Computed values

formula, case, theory, remark, net growth per cycle (GPC) of Mo at 200 °C [atoms/nm²]
"thermal ALD Mo on Mo(110), pulse sequence Mo(CO)6 → O2 → H2", "doses: 10 Pa for 2 s then 100 Pa for 10 s then 100 Pa for 10 s, with 5 s purges", a mean-field microkinetic model on optB88-vdW//rev-vdW-DF2 (worse than guessing on published processes), "this model missed its lab check; the model has no sink for the precursor's carbon, so any that stays limits growth; saturation is unsure, as dense layers rebuild the surface; unlimited, CVD-like growth from an endless supply of gas, with solid MoO2 favoured", 580